DFT results

PtZn2 (P4/mmm) was studied in r2SCAN, where its formation energy equals -0.5 eV per atom.
Within HSE06, BaCdTi2O6 (Pmc21) is found to have a calculated energy gap of 4.1 eV.
Within r2SCAN, Na₂Ge₃P₃ (#12) is found to have an electronic part of the relative permittivity (εel) of 8.03.
Within r2SCAN, LaSnH (#63) is found to have a volumetric mass density of 6.71 g/cc and an electronic DOS g(EF) of 0.22 per eV per atom.
Measurements on K3Bi (P63/mmc) find a formation enthalpy of -226.5 kJ/mol. Within r2SCAN, cubic tripotassium bismuthide is found to have a formation energy of -0.5 eV per atom.
Lu₂NiSn₆ (#65) was studied in r²SCAN+rVV10, where its average C_abs/V of a small sphere in water (λ = 700–1350 nm) equals 4.0 μm² per μm³ and its average C_abs/V of a small sphere in water (λ = 400–700 nm) equals 12.8 μm² per μm³.
CaB₂S₄ (#82) was studied in DD-RSH-CAM, where its calculated Eg^dir − Eg (DD-RSH-CAM) equals 0.25 eV.
Within r2SCAN, BaSc2F8 (Amm2) is found to have a magnetization M of 0.0 Bohr magnetons per atom.
Within r²SCAN+rVV10, silver zinc iodide (Ag₂ZnI₄) (#31) is found to have a formation energy of -0.4 eV per atom.
Within r2SCAN, LaBiO₂Se (#38) (nonmagnetic calculation) is found to have a cell volume per atom of 20 A^3/atom.
Within r2SCAN, LiBaCl₃ (#40) is found to have a magnetization M of 0.0 Bohr magnetons per atom.
Th₂AsS (#166) was studied in r2SCAN, where its 300 K resistivity of 8-nm-wide square nanowires calculated with the r²SCAN functional equals 34.6 micro-ohm cm.
SrTiN₂ (#122) was studied in r2SCAN, where its formation energy equals -1.5 eV per atom.
Within Boltzmann equation in r²SCAN+D4, HfTiCl₄ (#59) (temperature: 300) is found to have a r2SCAN BTE lattice thermal conductivity at 300 K, averaged over x, y and z of 16.98 W/m-K and a lattice contribution to the thermal conductivity along the least conducting axis at 300 K, calculated by solving the BTE with the r²SCAN functional of 0.94 W/m-K.
Within r²SCAN+rVV10, MgIn2Se2S2 (R-3m) is found to have an average in-plane hole effective mass of 1.88 m₀.
Within r2SCAN, LiPtAl2 (Fm-3m) is found to have a r2SCAN electron-phonon resistivity at 300 K in the lowest-resistivity direction of 6.30 micro-ohm cm, a ratio of the largest to the smallest principal resistivity calculated with r2SCAN of 1, a r2SCAN electron-phonon resistivity at 77 K in the Ziman approximation of 0.78 micro-ohm cm, a phonon-limited temperature coefficient of resistivity α (r2SCAN, 300 K) of 0.398 % per K, a Drude relaxation time at 300 K (r2SCAN) of 15.2 fs and a Drude plasma frequency calculated with r2SCAN of 7.15 eV.
Measurements on CdSnP2 (I-42d) find a density of 4.853 g/cm³ (chalcopyrite, X-ray). Within r2SCAN, cadmium tin diphosphide chalcopyrite is found to have a volumetric mass density of 4.77 g/cc, a decomposition energy (negative if stable) of -26 meV/atom and a crystal binding energy relative to isolated atoms of 2.95 eV per atom.
Hf₃SnC (#221) was studied in PBEsol, where its volumetric mass density equals 12.38 g/cc and its electronic DOS g(EF) equals 0.70 per eV per atom.
Within r2SCAN, PaRh3Be (Pm-3m) is found to have a volumetric mass density of 12.11 g/cc, a crystal binding energy relative to isolated atoms of 6.06 eV per atom and an electronic DOS g(EF) of 0.168 per eV per atom.
Within r2SCAN, La2NiPd5 (P4/mmm) is found to have a formation energy of -0.7 eV per atom.
Ge₃Te₂I₂ (#166) was studied in r²SCAN+rVV10, where its formation energy equals -0.1 eV per atom.
ThPaPt2 (P21/c) was studied in PET-MAD, harmonic, on a structure that the potential relaxed and DFT didn't, where its lowest zone-center optical phonon frequency (MLIP, imaginary shown as negative) equals 38 cm⁻¹, its MLIP highest zone-center phonon frequency without the non-analytical correction equals 132 cm⁻¹, its MLIP-predicted frequency of the softest cell-doubling mode (negative for an unstable mode) equals 24 cm⁻¹, its MLIP minimum phonon frequency ω_min (negative if imaginary, otherwise 0) equals 0 cm⁻¹, its highest phonon wavenumber calculated with a machine-learning force field equals 133 cm⁻¹ and its average phonon frequency from a machine-learning interatomic potential equals 88 cm⁻¹.
Au₂Al₆Si (#189) (wavelength: 633, thickness: 10) was studied in PBEsol, where its average C_abs/V of a small sphere in water (λ = 700–1350 nm) equals 1.8 μm² per μm³ and its average interband ε2 from 800 to 2500 nm equals 71.0.
MgTlSb (P4/nmm) was studied in r²SCAN+rVV10, where its calculated energy gap equals 0.4 eV.
Cu2TeSe (P4mm) was studied in r2SCAN, where its magnetization M equals 0.0 Bohr magnetons per atom.
BaLa₂O₄ (#227) was studied in r2SCAN, where its static relative permittivity equals 18.
Within a learned potential, on a structure that the potential relaxed and DFT didn't, Tm₄Pt₁₇Al₃ (#47) is found to have a MLIP-relaxed volume (no DFT relaxation) of 15.78 A^3/atom, a MLIP formation energy (MLIP-relaxed structure, no DFT relaxation) of -0.996 eV per atom and a MLIP energy above competing phases (MLIP-relaxed structure, no DFT relaxation) of -3 meV/atom.
In the lab, ZrB2 (P6/mmm) shows a linear thermal expansion coefficient of 5.9 10⁻⁶/K (300 to 1300 K). AlB2-type zirconium boride (#191) was studied in PBEsol, fully quasi-harmonic, where its direction-averaged CLTE (PBEsol, full QHA, T = 300 K) equals 4.9 ppm/°C.
Within HSE06, PdAs2O6 (P-31m) is found to have a calculated Eg (direct) of 3.53 eV.
CaNi₂Si₂ (#139) was studied in r2SCAN, where its formation energy equals -0.5 eV per atom.
SbPoI (#156) was studied in HSE06+D3, where its calculated energy gap equals 0.4 eV.
Within r2SCAN, LiLuS2 (R-3m) is found to have a shear elastic modulus of 35 GPa and a Young modulus of 87 GPa.